BaAg₂ [P6/mmm]
functional: DFT (r2SCAN)
density: 6.55 g/cm³
cohesive energy: 2.88 eV/atom
states at Fermi level: 0.35 per eV per atom